Calculated properties

rhombohedral In₄Al₃As₂Sb₅ [R3m], uniaxially strained by +3% along [0001], zero transverse strain
functional: DFT (r2SCAN)
lowest zone-center optical phonon frequency (negative if imaginary): 24.34 cm^-1

tetragonal K₂TlVSe₄ [I-42m], -1% [001] uniaxial strain
functional: DFT (r2SCAN)
lowest zone-center optical phonon frequency (negative if imaginary): 41.35 cm^-1

orthorhombic Cd₂Be₂S₃Se [Amm2]
functional: DFT (r2SCAN)
lowest zone-center optical phonon frequency (negative if imaginary): 48.48 cm^-1
relative permittivity εr (electronic contribution, averaged over directions): 5.555
n∞ (orientational average): 2.357

orthorhombic GeClI [Pnma], lattice parameters set to SnClI values
functional: r2SCAN+rVV10
lowest zone-center optical phonon frequency (negative if imaginary): 22.18 cm^-1